Zr2N2O [I4/mmm], (101) surface, 11.3 Å film / vdW-DF2 (remark: doubtful: it includes the strain energy of another functional's geometry) / surface formation energy: 0.91 J/m2
YNiP2 [I-4m2], (100) surface, 9.4 Å film / r2SCAN meta-GGA / surface formation energy: 1.69 J/m2
Mg6AgAl [I4/mmm], (100) surface, 4.5 Å film / MACE-MPA-0 (machine-learned potential) / surface formation energy: 0.71 J/m2
NbTi₂SiC₄ [P3m1], (112̄0) surface, 8.1 Å film / HSE06 hybrid DFT (remark: doubtful: it includes the strain energy of another functional's geometry) / surface formation energy: 1.94 J/m2
LiMoOsAl [F-43m], (110) surface, 6.4 Å film / MACE-MPA-0 (machine-learned potential) / surface formation energy: 1.86 J/m2
HfPd₆Zn₅ intermetallic [Cmmm], (010) surface, 6.0 Å film / PET-OMat-S (machine-learned potential) / surface formation energy: 1.12 J/m2
AgCuSb [I4/mmm], (001) surface, 12.6 Å film / GGA-PBEsol / surface formation energy: 0.53 J/m2
GeS₂ [Fdd2], (010) surface, 9.4 Å film / r2SCAN meta-GGA / surface formation energy: 0.32 J/m2
V₂Mo intermetallic [I4/mmm], (110) surface, 10.6 Å film / GGA-PBEsol / surface formation energy: 2.80 J/m2
Sr₃Cu₂Ga₇ intermetallic [C2/m], (100) surface, 9.1 Å film / GGA-PBEsol / surface formation energy: 0.83 J/m2
Ti₂InN MAX phase, (101̄0) surface, 13.2 Å film / DFT-LDA (remark: doubtful: it includes the strain energy of another functional's geometry) / surface formation energy: 2.55 J/m2
ScCo₆Ge₄Si₂ [P6/mmm], (101̄1) surface, 7.4 Å film / GGA-PBEsol / surface formation energy: 1.99 J/m2
Au₅Ag₆Cu intermetallic [Immm], (001) surface, 6.0 Å film / EAM (force field) / surface formation energy: 1.08 J/m2
CsPO₂H₂ [Pnma], (001) surface, 11.9 Å film / GGA-PBEsol / surface formation energy: 0.09 J/m2
scandium zirconium titanium phosphide (ScZrTi₂P₂) [I4mm], (100) surface, 5.5 Å film / HSE06 hybrid DFT (remark: doubtful: it includes the strain energy of another functional's geometry) / surface formation energy: 2.05 J/m2
Al5As2Sb3 [Cm], (010) surface, 8.4 Å film / GGA-PBEsol / surface formation energy: 0.65 J/m2
copper indium antimonide (CuIn₂Sb₂) [P2₁/c], (001) surface, 5.6 Å film / HISS+SOC (remark: doubtful: it includes the strain energy of another functional's geometry) / surface formation energy: 0.33 J/m2
Ba₂SrMg intermetallic [P4/mmm], (110) surface, 18.3 Å film / SevenNet-0 (machine-learned potential) / surface formation energy: 0.14 J/m2
AgAl₃ intermetallic [P4/nmm], (101) surface, 11.3 Å film / GGA-PBEsol / surface formation energy: 1.00 J/m2
NiAuSn2 [Pmmn], (100) surface, 3.8 Å film / GGA-PBEsol / surface formation energy: 0.83 J/m2
magnesium copper sulfide (MgCuS₂) [P3m1], (112̄0) surface, 5.7 Å film / r2SCAN meta-GGA / surface formation energy: 0.58 J/m2
Ca₂IrPdZn intermetallic [Imm2], (100) surface, 8.3 Å film / r2SCAN-L (remark: doubtful: it includes the strain energy of another functional's geometry) / surface formation energy: 1.07 J/m2
K₂MnGeF₆ [R3̄], (101̄0) surface, 7.0 Å film / PBEsol+U (remark: doubtful: it includes the strain energy of another functional's geometry) / surface formation energy: 0.38 J/m2
Sr₂Fe₂OSe₂F₂ [I4/mmm], (100) surface, 4.0 Å film / PET-OMat-S (machine-learned potential) / surface formation energy: 0.54 J/m2
Al [R3̄m], (101̄0) surface, 10.7 Å film / r2SCAN meta-GGA / surface formation energy: 1.02 J/m2 [expt.: Al (Fm-3m): mean surface energy 0.98 J/m² (solid-vapor surface)]
BaRh₄Sn₆ intermetallic [I4̄2m], (001) surface, 14.4 Å film / r2SCAN+SOC (remark: doubtful: it includes the strain energy of another functional's geometry) / surface formation energy: 0.93 J/m2
molybdenum carbide (Mo₄C₃) [R3m], (112̄0) surface, 4.5 Å film / DFT-LDA (remark: doubtful: it includes the strain energy of another functional's geometry) / surface formation energy: 3.15 J/m2
Ga₂SiSe [I4̄2d], (110) surface, 8.0 Å film / r2SCAN meta-GGA / surface formation energy: 0.73 J/m2
Ba₂Pt₂In intermetallic [C2/c], (010) surface, 12.4 Å film / PET-MAD-S 1.6 (machine-learned potential) / surface formation energy: 0.82 J/m2
hexagonal LiIO₃, (101̄0) surface, 14.0 Å film / vdW-DF-C09 (remark: doubtful: it includes the strain energy of another functional's geometry) / surface formation energy: 0.90 J/m2
Ca₄Mg₃ intermetallic [R3̄], (112̄0) surface, 14.9 Å film / HSEsol (remark: doubtful: it includes the strain energy of another functional's geometry) / surface formation energy: 0.63 J/m2
Ca2Au6Sb [P-3m1], (10-10) surface, 11.0 Å film / HISS (remark: doubtful: it includes the strain energy of another functional's geometry) / surface formation energy: 0.83 J/m2